{"formula": "Ni2In9", "sg": "P2/m", "xc": "DFT-r2SCAN", "L*": 89, "a* value": 0.00, "colour coordinate b*": 0.00, "CIELAB chroma": 0.00}